* MgB2O4 (C2/c, #15): a learned potential, on slabs that it relaxed and DFT didn't mean surface energy of the equilibrium shape, from slabs that a learned potential relaxed and DFT didn't 0.95 J/m², share of the equilibrium shape on its main form of face, from slabs that a learned potential relaxed and DFT didn't 38 %, flatness of the equilibrium shape, from slabs that a learned potential relaxed and DFT didn't 1.296, elongation of the equilibrium shape, from slabs that a learned potential relaxed and DFT didn't 1.69, sphericity of the equilibrium shape, from slabs that a learned potential relaxed and DFT didn't 0.86
* RbPt5Ge2 (Immm, #71): r²SCAN density 13.72 g/cm³, cohesive energy 4.97 eV/atom, states at Fermi level 0.35 per eV per atom
* ScNi2In (Fm-3m): r²SCAN magnetic moment 0.00 μB/atom
* CdGa4As4S (11-20) surface (R3m, #160): HSE06, as a correction to r2SCAN+rVV10 ionisation energy by HSE06 5.32 eV, electron affinity by HSE06 at the most stable face 3.84 eV
* Zr5N2 (C2/c), (21-1) surface: r2SCAN+rVV10 work function 3.21 eV
* Li3PaS4 (P2/c, #13): r2SCAN+rVV10 holes' least distance to the next band, among the states near their edge 0.00 eV, hole mass in the lightest direction 1.00 mₑ, hole mass in the heaviest direction 8.49 mₑ, distance from the holes' edge to the other spin's 0.00 eV, holes' distance to the next band at their edge 0.16 eV
* Ba24Mn7NbO40 (I-4m2, #119): r2SCAN+U density 5.82 g/cm³, energy above competing phases 64 meV/atom, states at Fermi level 0.16 per eV per atom
* PrMg3Ni (010) surface (Cmmm, #65): r²SCAN (remark: on (010), next to Mg and Pr) energy of H2's fragments side by side in r2SCAN -1.66 eV
* Ga2O3 (Pbcn, #60), start: r²SCAN: G0W0@r2SCAN least direct gap by G0W0 from r2SCAN 5.15 eV, excess of the least direct gap over the band gap by G0W0 from r2SCAN 0.19 eV [experiment: Ga2O3 (β, C2/m): smallest direct gap = 4.9 eV (ARPES)]
* Cu2CdSiTe3S (Cm, #8): r2SCAN+rVV10 volume 25.1 Å³/atom
* Ru2NbSi (Fm-3m, #225): r²SCAN density 9.44 g/cm³, energy above competing phases 86 meV/atom, cohesive energy 6.42 eV/atom, states at Fermi level 0.67 per eV per atom
* B8 MgTe, temperature: 300, carriers: electrons, doping: 19: r²SCAN mobility of electrons at 300 K by AMSET along the second-best axis 89 cm²/(V s), share of polar phonons in the pure crystal's scattering of electrons at 300 K 100 %, rate at which polar phonons scatter electrons in the pure crystal at 300 K 57.9 per ps, mobility with 10¹⁹ electrons per cm³ at 300 K by AMSET 172 cm²/(V s), conductivity with 10¹⁹ electrons per cm³ at 300 K by AMSET 275 S/cm, peak power factor with electrons at 300 K by AMSET along the best axis 19.3 μW/(cm K²)
* CuGeAsSe (R3m, #160), ion: Cu, by: vacancy, directions: 1: a learned potential (on structures that it relaxed and DFT didn't) migration barrier for Cu by vacancies along the easiest path, by a learned potential 0.85 eV
* Ce2InO2 (I4/mmm, #139): r2SCAN+rVV10 largest atomic moment 0.72 μB, magnetisation 0.00 T, size of the spin polarisation at Fermi level 0.00 %, lead of parallel spins over the best other order -5 meV per magnetic atom
* SrIr4Ga2Ge4 (I-42m, #121): r²SCAN magnetic moment 0.00 μB/atom
* LaY15Au16 (Fm-3m), (110) surface: r²SCAN surface energy 1.06 J/m2